Th4Si3S in I4/mmm / r2SCAN / bulk modulus K 97 GPa